Calculated properties

At the r2SCAN level, an In atom (bonded to 7 O at 2.21 to 2.36 Å) in amorphous In-Zn mixed oxide with a molar In-to-Zn ratio of 1:1 (defect-free, melt-quenched sample 7) (remark: such values missed their lab check, which had only other elements; a learned potential made the glass) shows a quadrupole coupling C_Q of ¹¹⁵In of 126 MHz and a field-gradient asymmetry η of 0.49.
At the harmonic transition-state theory on r2SCAN+rVV10//rev-vdW-DF2 level, the reaction Ta(NH3)Cp(CO)3* → Ta(NH3)Cp(CO)2* + CO* on N-terminated ε-TaN(10-11) (remark: the same calculation in rev-vdW-DF2 missed its lab check on barriers; a bond is so stretched that an adsorbate may be little more than its pieces; a pose with a barely broken bond is lower; the barrier may be too low, as DFT didn't follow the whole path) shows a log10 of the backward rate constant in s⁻¹ (300 °C, per site at unit coverages) of -1.8.
According to G0W0@ωB97X-D3(BJ)//ωB97X-D3(BJ), gaseous Ni(OAc) (name: (acetato)nickel) (remark: not checked against measurements) has a binding energy of occupied level 7 (counted from the highest, with levels of like energy grouped) of 10.7 eV, a binding energy of occupied level 8 (counted from the highest, with levels of like energy grouped) of 10.9 eV, a binding energy of occupied level 9 (counted from the highest, with levels of like energy grouped) of 11.3 eV, a binding energy of occupied level 10 (counted from the highest, with levels of like energy grouped) of 11.4 eV, a binding energy of occupied level 11 (counted from the highest, with levels of like energy grouped) of 11.8 eV and a binding energy of occupied level 12 (counted from the highest, with levels of like energy grouped) of 13.5 eV.
At the DD-PBE0 level, substitutional F at the O site in amorphous In2O3 (site: O, original coordination: 4 In (2.12, 2.12, 2.18, 2.25 Å)) (remark: a learned potential made the glass; not checked against measurements; one site in one model) shows a Fermi level, counted upwards from the conduction band minimum, at which the ion takes two electrons and parts into a neutral O vacancy and a distant ion (charge +1) of 0.78 eV.
At the ωB97M-V/SMD//B3LYP-D4 level, Ge–H bond cleavage in the germanium cluster model GeH2(GeH3)-H by NH2O⁻ in aqueous solution (with 3 extra explicit water molecules and 1 M etchant, via an associative route) (remark: this method missed its lab check; the change with temperature is unreliable; ωB97M-V's barriers for Ge and SiGe are far above those from measured etch rates) shows a Gibbs energy barrier at 80 °C (largest rise from the reactants or any minimum reached first) of 128.8 kJ/mol and a log10 of the Eyring rate per bond in s⁻¹ (80 °C, 1 mol/L of etchant) of -6.2.
According to r2SCAN+rVV10//rev-vdW-DF2, the reaction Co(acac)2* + H* → Co(acac)* + Hacac* on Si-terminated CoSi2(111) precovered with 8.1 H per nm² (1.49 nm² cell, Hacac: acetylacetone (enol), acac: acetylacetonate) (remark: the same calculation in rev-vdW-DF2 missed its lab check on clean surfaces' barriers; the layer has a lower arrangement that the search missed; the barrier may be too high, as the path starts above the reactants' lowest state; DFT didn't follow the whole path) has an activation barrier from the separately adsorbed reactants of 1.27 eV.
According to HSE06, Sn_Sb in ordered AlSb0.125As0.875 [#216] (alloy with ordered site occupancies) (remark: a lower state may be missing; a charge may not be stable; a further charge may be stable; not checked against measurements) has a highest stable charge of 1 e.
According to HSE06, the Al_Ge-H_i complex in alpha-quartz germanium oxide (charge +1, spin 1/2, about C1 symmetry, nucleus: Ge with 4 O at 1.73 to 1.74 Å, 3.56 Å from the atom with the most spin) (remark: HSE06, which gave the structure, may spread the hole too far; the isotropic part lacks core polarization) has an isotropic ⁷³Ge hyperfine coupling a of 1.04 MHz and an axial ⁷³Ge hyperfine coupling b (A∥ = a + 2b) of -0.05 MHz.